proton bound to O at the head-to-tail 90° domain wall on (011) in polar orthorhombic (Pca21) Hf0.5Zr0.5O2, a twin that exchanges b and c, by the operation (a,c,b), cations ordered in planes that alternate along a, charge +1, defect at (0.25, 0.75, 0.75) of the non-polar parent's cell, 3-fold O site, one defect per 75 Å² of wall, wall moving with oxygen staying in its cation tetrahedron
functional: PBEsol on r2SCAN+rVV10 geometries
remark: not checked against measurements
Eb of the pristine domain wall (same wall area): 0.068 eV

Gd-doped 180° (100) domain wall (Gd on the Zr site) in the polar orthorhombic Pca2_1 phase of ZrO₂, unflipped tetragonal distortion, zero polar-layer shift across the wall, q = -1, defect at x = 0, y = 0, z = 0 of the nonpolar parent cell, areal density 1/(51 Å²) on the wall, wall migration with oxygen remaining in the same tetrahedral hole
functional: LDA on r2SCAN+rVV10 geometries
remark: not checked against measurements; depends on the cell's width
Eb of the pristine domain wall (same wall area): 0.186 eV